LDA + Kubo-Greenwood on PBEsol geometries predicts that C atoms dispersed at random in the lattice interstices of TiSi2 (titanium disilicide) (Fddd, #70) (c = 2.9/100 per lattice site, no phonons, direction-averaged) (remark: not checked against measurements) has a ρ_0 of 55.1 μΩ-cm and a specific residual resistivity of the defects ρ_0/c of 19 μΩ cm per % of sites. PBEsol gives antipolar o-Hf0.5Zr0.5O2 (Pbca) with 12.5% of cation sites occupied by Al and 12.5% by Ta (zero stress, one Hf12Zr12Al4Ta4O64 special quasirandom structure (SQS)) (remark: not checked against measurements) a shortest cell edge in the pseudocubic setting of 4.941 Å, a median of the three pseudocubic lattice parameters of 5.013 Å and a longest cell edge in the pseudocubic setting of 5.173 Å. r2SCAN gives interstitial F in amorphous In-Ga-Zn oxide (In:Ga:Zn = 2:1:3) (charge -1, as a fluoride ion, with F bonded to Zn at 2.00 Å, Zn at 2.23 Å) (remark: a learned potential made the glass) a highest harmonic wavenumber of the defect with the host atoms frozen of 331 cm⁻¹ and a q_Bader of that F of -0.81 e. PBEsol (partly with r2SCAN force constants) + T-matrix and Boltzmann transport predicts that Ta on Ge's site in zinc-blende GeSi (F-43m) (ordered model, charge -1, 2 unpaired electrons, no free-carrier scattering, 1e20 defects/cm³) (remark: the same calculation in r2SCAN missed its lab check on dopants that give free carriers; leaves out scattering by the defect's spin or reorientation; from a small supercell, whose images affect the defect strongly; the real, disordered material conducts heat much less well) has a κ_ph at T = 200 K of 47.5 W/m-K, a κ_ph at T = 400 K of 28.2 W/m-K and a κ_ph at T = 600 K of 21.0 W/m-K. TASK on r2SCAN+rVV10 geometries predicts that a shorted capacitor of polar (Pca21) Hf0.5Zr0.5O2 (001) between W(110) electrodes (8 cation planes thick, ordered alloy, bcc W strained to fit the film, abrupt single-domain model, polarization counted from cubic fluorite, with Ta in place of all the outermost cations and 1/2 O added for each outermost cation at its top interface) (remark: not checked against measurements; such voltages were far off in lab checks, mostly with the wrong sign) has an internal bias voltage at zero displacement field (top minus bottom electron barrier height) of -0.19 V. HSE06-D3//r2SCAN+rVV10 gives CoCp(CO)2 adsorbed on bare amorphous InGaZnO4 (adsorbed without dissociation, 0.86/nm²) (remark: not checked against measurements; one small patch, and a learned potential made the glass; a bond of the surface opens) an energy of adsorption, negative when adsorption is favorable of -2.39 eV. DD-PBE0 on r2SCAN geometries predicts that an extra Zn atom in amorphous sp²-bonded BN (Fermi level at mid-gap) (remark: not checked against measurements; the glass is a bond-switching model; no lower charge was tried) has an energetically favored charge state of 0.00 e. HSE06 gives a Sb_C center in B4C (boron carbide) (Cm, #8) (Wyckoff 2a site, 6-fold coordinated by B, mean neighbour distance 1.74 Å) (remark: this method missed its lab check) a maximum stable charge state of 1 e and a lowest stable charge state of -1 e. transition-state theory on rev-vdW-DF2//r2SCAN+rVV10 gives the reaction MoCl5 → MoCl4* + Cl* at a full inhibitor layer of imidazole (bound by imidazole → C3H3N2* + ½ H2; 5.9 per nm²) on clean Mo(110) (supercell area 1.54 nm², p_gas = 10 Pa) (remark: not checked against measurements; each molecule is taken to wait as the bound ion; the adsorbed precursor is ionized, so this holds only at about one per cell; with estimated vibrations) an Arrhenius activation energy of the reaction from the adsorbed state at 400 °C of 1.78 eV, a log10 of the forward rate constant from the adsorbed state (s⁻¹) at 400 °C of -1.3 and a log10 of the one-way (forward) rate per site in s⁻¹ at 400 °C, with no reverse reaction of -1.3. transition-state theory on r2SCAN+rVV10 predicts that the reaction [C2H3O2]* + Ta(NMe2)5 → NMe2* + [C2H3O2]Ta(NMe2)4* (Ta(NMe2)5 = pentakis(dimethylamido)tantalum) at a full inhibitor layer of acetic acid (bound by AcOH → C2H3O2* + ½ H2; 7.4 per nm²) on clean W(110) (supercell area 1.48 nm², p_gas = 10 Pa) (remark: not checked against measurements; a surface atom is drawn up, over an unknown barrier; from a constrained structure, not a true saddle; the final products' energy is unknown; with estimated vibrations) has a base-10 logarithm of the per-site net rate in s⁻¹ at 150 °C, assuming no competing reactions of -93.8, a base-10 logarithm of the per-site net rate in s⁻¹ at 250 °C, assuming no competing reactions of -77.1 and a base-10 logarithm of the per-site net rate in s⁻¹ at 350 °C, assuming no competing reactions of -65.7. one-shot HSE06 on r2SCAN+rVV10 orbitals and geometries predicts that an unsupported 6-cation-layer (001) slab cleaved from ferroelectric o-Hf0.5Zr0.5O2 (Pca21) (polar axis c, Hf and Zr in alternate planes, with 2 × (O added as a peroxide) on each face per 26 Å² cell, faces named by its polarization as cut) (remark: not checked against measurements; the film left that phase as it relaxed, and what it became depends on the search) has a slab energy in excess of the bulk crystal and free O2 at 0 K, divided by the total area of both surfaces of 2.033 J/m² and a total energy referenced to the bulk monoclinic (P21/c) crystal and isolated O2 molecules at T = 0 K of 625.9 meV per cation. DD-PBE0 on r2SCAN geometries predicts that an extra Al atom in amorphous SiO2 of ordinary density, built by bond switching (mean over cells' lowest sites) (remark: not checked against measurements; the glass is a bond-switching model) has a (3+/+) level relative to the valence band maximum of 4.49 eV and a (+/0) level relative to the valence band maximum of 6.68 eV. r2SCAN+rVV10 gives ZnMe2 adsorbed on Ru(0001), with a full layer of H in fcc hollows (adsorbed without dissociation, 0.99/nm²) a minimum non-bonding separation of adsorbate Zn from surface Ru of 3.70 Å. transition-state theory with Eckart tunneling on PW6B95-D3(BJ)//ωB97X-D3(BJ) gives the gas-phase reaction MoOF4 + cyclo[OSiH2OSiH2] → MoO(OSiH2OSiH2F)F3 (second reactant: a molecular model of a siloxane ring of two Si; surface modeled: silica) (remark: not checked against measurements; overstated, as the saddle lies below the reactants) a decadic logarithm of the reaction rate constant in cm³ per molecule per second at 100 °C in the high-pressure limit of -10.5, a decadic logarithm of the reaction rate constant in cm³ per molecule per second at 200 °C in the high-pressure limit of -11.3, a decadic logarithm of the reaction rate constant in cm³ per molecule per second at 300 °C in the high-pressure limit of -11.8 and a decadic logarithm of the reaction rate constant in cm³ per molecule per second at 400 °C in the high-pressure limit of -12.1. r2SCAN gives the 6 Ga atoms in In-Ga-Zn oxide (amorphous, 5:1:6 metal atomic ratio) (melt-quench model no. 1, without defects) (remark: not checked against measurements; a learned potential made the glass) an initial-state Ga 1s core-electron binding energy (CEBE) relative to the mean of all Ga atoms, averaged across the 5 with bonds to 4 O of -0.01 eV. B2GP-PLYP-D3(BJ)//ωB97X-D3(BJ) gives HNO⁻ formation by electron attachment to gas-phase H2NO with loss of a neutral hydrogen atom (remark: not checked against measurements) a thermochemical threshold E_th(0 K) of 2.31 eV. r2SCAN+rVV10 gives a free-standing (-111) slab of monoclinic (P21/c) HfO2 with 6 cation layers (bare slab, 2 Sm_Hf + 1 V_O per 44 Å² cell, Sm in the 2nd cation layer) (remark: this method missed its lab check) a segregation energy from the film's middle (negative if favorable) of -0.364 eV per Sm. r2SCAN ΔSCF on r2SCAN+rVV10 geometries predicts that a surface Ni atom (bonded to 3 Si, and to N of the adsorbate; 0.2 Å above the adsorbate-free surface's top heavy atom) beside reacted NF3 (split into N (on Ni and Si) and 3 × F (on Si)) on clean NiSi(010) surface (indexed in Pnma with b as the shortest axis) (θ = 0.89 nm⁻²) (remark: its lab check passed, but had no case like this; the thin slab distorts; the surface is metastable, as it has a lower form; its calibration, in a metal, may not carry over; other products may be lower) has a Ni 2p3/2 core-level binding energy relative to E_F (calibrated against one experimental peak) of 852.59 eV. r2SCAN+rVV10//rev-vdW-DF2 predicts that the dissociation of adsorbed CF3C(O)CC(O)O into adsorbed CF3C(O)CCO and O on Cu(111) (remark: the same calculation in rev-vdW-DF2 missed its lab check) has a forward barrier E_a,fwd, referenced to the adsorbed reactant of 0.66 eV. ωB97M-V//PBE0-D3(BJ) predicts that the gas-phase reaction SnH3(NCO) → SnH3 + NCO (remark: not checked against measurements) has a bond strength as the dissociation enthalpy at T = 298 K of 376.7 kJ/mol, a reaction free energy at 298 K and 1 bar of 335 kJ/mol, a reaction free energy at 500 K and 1 bar of 304 kJ/mol and a reaction free energy at 700 K and 1 bar of 274 kJ/mol. PBEsol ΔSCF on r2SCAN+rVV10 geometries predicts that a C atom (bonded to 3 H and C; one of 2 alike) of intact adsorbed AlMe2(OiPr) on α-cristobalite SiO2 (101) with a trimethylsiloxy grafting density of 2.4 nm⁻² and a surface OH density of 2.4 nm⁻² (θ = 0.61 nm⁻²) (remark: its lab check passed, but had no case like this; one of several forms of this termination) has a C 1s BE (vs. E_vac of the adsorbate-free surface, one-point calibration to experiment) of 288.96 eV. rev-vdW-DF2//r2SCAN+rVV10 predicts that the reaction Ru(tmm)(CO)3 → Ru(tmm)(CO)2* + CO (Ru(tmm)(CO)3 = tricarbonyl(trimethylenemethane)ruthenium) at a full inhibitor layer of ethanol (bound by EtOH + OH* → C2H5O* + H2O; 4.1 per nm²), less one molecule per cell, on a-TiO2 with an OH site density of 4.1 sites/nm² (A = 1.46 nm² per cell) (remark: not checked against measurements; an unconfirmed saddle; one patch of a glass that a learned potential made) has an E_TS relative to the separated reactants of 1.22 eV, a surface reaction barrier starting from the adsorbed state of 1.75 eV and an increase in TS energy caused by the inhibitor, relative to the uninhibited surface, each at its best site of 0.17 eV. r2SCAN+rVV10 predicts that GaN (wurtzite), Sc content 66.7% of cation sites (zero stress, one Sc32Ga16N48 special quasirandom structure (SQS)) (remark: not checked against measurements) has a longitudinal sound velocity v_33^D of 7.29 km/s. PBE0-D3(BJ)//ωB97X-D3(BJ) gives the gas-phase ion-pair formation e⁻ + Ga(MeCp)Me → GaMe⁺ + MeCp⁻ + e⁻ (remark: not checked against measurements) a thermochemical threshold E_th(0 K) of 7.40 eV.